Calculated properties

Crystal & Case & Theory & Remark & Quadrupole coupling C_Q of ¹⁷O [MHz] & Field-gradient asymmetry η \\
\hline
melt-quenched amorphous InGaZnO₄ (quench rate 270 K/ps) & O atom (bonded to 2 In and 2 Zn at 1.99 to 2.09 Å), quenched, defect-free, sample ID 3 & r²SCAN & such values missed their lab check; a learned potential made the glass & -2.33 & 0.65 \\